With rev-vdW-DF2, we obtain for TaCp2N adsorbed on N-terminated ε-TaN(10-11) (remark: an adsorbate's ring lies on the surface, and has nearly left its metal) a max. C-C bond length (adsorbate) of 1.56 Å and a r(Ta–N) within the adsorbate of 1.92 Å.